DFT results

Task: estimate the PET-OMat-S (machine-learned potential) result for a neutral gallium vacancy (8-fold site) in SrCo2Ga5 in No. 71 (32-site supercell, all Δμ = 0 relative to the elemental phases).
Answer: energy of formation 1.70 eV